First-principles data

Formula; Symmetry; Functional; Result
Sc2TiNi3; Immm; r²SCAN; resistivity times mean free path along worst axis 45.9 ×10⁻¹⁶ Ω m²
TaNbC; P3m1; r²SCAN; resistivity times mean free path along worst axis 25.8 ×10⁻¹⁶ Ω m²
Cu4Au; I4/m; r²SCAN; resistivity times mean free path along worst axis 8.82 ×10⁻¹⁶ Ω m²
V3B4; Immm; r²SCAN; resistivity times mean free path along worst axis 10.8 ×10⁻¹⁶ Ω m²
Mg3Rh2; I4/mmm; r²SCAN; resistivity times mean free path along worst axis 11.9 ×10⁻¹⁶ Ω m²
Mg3ZnIn; C2/m; r²SCAN; resistivity times mean free path along worst axis 12.2 ×10⁻¹⁶ Ω m²
Ca2Pt7ZnP3; I-4m2; r²SCAN; resistivity times mean free path along worst axis 104 ×10⁻¹⁶ Ω m²
AgZn3Ga12; C2/m; r²SCAN; resistivity times mean free path along worst axis 10.6 ×10⁻¹⁶ Ω m²
Y2Pd9Ag; P4/mmm; r²SCAN; resistivity times mean free path along worst axis 17.1 ×10⁻¹⁶ Ω m²
SrMg2Pt4Ge4; I-42m; r²SCAN; resistivity times mean free path along worst axis 27.9 ×10⁻¹⁶ Ω m²
LaRhPdSn2; P21/m; r²SCAN; resistivity times mean free path along worst axis 32.3 ×10⁻¹⁶ Ω m²
CaNb4O6; P4/mmm; r²SCAN; resistivity times mean free path along worst axis 23.4 ×10⁻¹⁶ Ω m²
YSc2Cu4Si4; Immm; r²SCAN; resistivity times mean free path along worst axis 46.6 ×10⁻¹⁶ Ω m²
ScRu2In; P4/mmm; r²SCAN; "resistivity times mean free path along worst axis 9.72 ×10⁻¹⁶ Ω m²; spin polarisation of current 7 %"
Sb(SeO3)2; R3; r2SCAN+rVV10; resistivity times mean free path along worst axis 210 ×10⁻¹⁶ Ω m²
Mg2Co2Si; P4/mbm; r²SCAN; resistivity times mean free path along worst axis 46.1 ×10⁻¹⁶ Ω m²
Sr2MgPd2Al; Ibam; r²SCAN; resistivity times mean free path along worst axis 45.6 ×10⁻¹⁶ Ω m²
Mg7Ag2In; P3m1; r²SCAN; resistivity times mean free path along worst axis 17.6 ×10⁻¹⁶ Ω m²
α-ReO2; -; r²SCAN; resistivity times mean free path along worst axis 335 ×10⁻¹⁶ Ω m²
Ta14WRu; Cmmm; r²SCAN; resistivity times mean free path along worst axis 13.8 ×10⁻¹⁶ Ω m²
Ir5In7; I4mm; r²SCAN; resistivity times mean free path along worst axis 41.2 ×10⁻¹⁶ Ω m²
Sc3RuIn3Si2; P-62m; r²SCAN; resistivity times mean free path along worst axis 38.5 ×10⁻¹⁶ Ω m²
HgTl2Pb2; I4/mmm; r²SCAN; resistivity times mean free path along worst axis 14.7 ×10⁻¹⁶ Ω m²
Sr2Rh3Sb4; Fmmm; r²SCAN; "resistivity times mean free path along worst axis 59.2 ×10⁻¹⁶ Ω m²; spin polarisation of current 36 %"